First-principles data

## monoclinic HfO2 [P21/c], defect pair of a vacancy on the O sublattice and Nb on the Hf site (VO–NbHf), charge -3, spin 1, on the O site with 3 Hf at a mean 2.08 Å, about C1 symmetry, nucleus: O with 3 Hf at 2.04 to 2.24 Å and 1 Nb at 2.23 Å, 2.23 Å from the atom with the most spin
DD-PBE0 on HSE06 geometries results
remark: the ground state is unsure
¹⁷O isotropic hyperfine coupling constant: -0.32 MHz
¹⁷O dipolar hyperfine coupling T (A∥ = a_iso + 2T): -2.50 MHz
e²qQ/h for ¹⁷O: -1.31 MHz
integrated spin magnetization in the atom's Voronoi volume: 0.079 electrons